DFT results

Formula, Case, Method, Remark, "ΔQ relative to Zr self-diffusion (ΔEm − Eb, vacancy mechanism, Eb > 0 for attraction) [eV]"
Hf substituted at the Zr position in non-crystalline Cu50Zr50, "sample mean, one value per site", r²SCAN, this method missed its lab check; a learned potential made the glass; only 1 site gave a value; sites were chosen for an easy hop of the host's atom, 0.25
Na substituted at the Zr position in non-crystalline Ni50Zr50, "sample mean, one value per site", r²SCAN, this method missed its lab check; a learned potential made the glass; only 1 site gave a value; sites were chosen for an easy hop of the host's atom, -0.21
Mg on Zr's site in amorphous Ni50Zr50, mean over sites, r²SCAN, this method missed its lab check; a learned potential made the glass; only 2 sites gave a value; sites were chosen for an easy hop of the host's atom, 0.07